Computed values

copper (No. 225) | GGA-PBEsol | density: 9.337 g/cm³ | mean distance to the nearest neighbour: 2.519 Å | lattice constant a: 3.562 Å | mean distance from the Cu site to its 12 nearest neighbours: 2.519 Å; vs measured: density 8.9 g/cm³ (fcc), a = 3.61 Å (fcc, 298 K)
SrSnSe3 (No. 62) | MACE-MPA-0 (machine-learned potential) | formation energy: -0.94 eV/atom
RuFeTe4 (No. 10), -1% uniaxial strain along [010] | LDA | longest distance from Fe to its first shell of neighbours: 2.523 Å | mean transverse strain: 0.266 %
K3LiO2 (Pn-3m) | r2SCAN+rVV10 | hole mass (harmonic mean over directions): 4.071 m_e